Computed values

Cu in Fm-3m, in tension along [111], other stresses relaxed
functional: DFT (r2SCAN)
remark: past the first instability in r2SCAN
interatomic distance for the most elongated Cu–Cu neighbor pair under 12.5% tensile strain: 2.725 Å
interatomic distance for the most elongated Cu–Cu neighbor pair under 15% tensile strain: 2.767 Å
interatomic distance for the most elongated Cu–Cu neighbor pair under 17.5% tensile strain: 2.810 Å
interatomic distance for the most elongated Cu–Cu neighbor pair under 18.1% tensile strain: 2.820 Å
interatomic distance for the most elongated Cu–Cu neighbor pair under 18.8% tensile strain: 2.831 Å
interatomic distance for the most elongated Cu–Cu neighbor pair under 20% tensile strain: 2.853 Å